Compound & System & Functional & Remark & ΔE_seg (reference: same defect in bulk TiSi2, negative = segregation favored) [eV] \\
\hline
diffusion of the pair of substitutional S and a vacancy on Si sites along the coincidence interface of C54 TiSi2(001) with bcc Ta(110) & matched at 6:15 surface cells, rotated by 10.7°, Ta strained by 1.6% and 0.2%, with a the shortest axis and c the longest & r²SCAN & this method missed its lab check; an idealized interface & -2.22 \\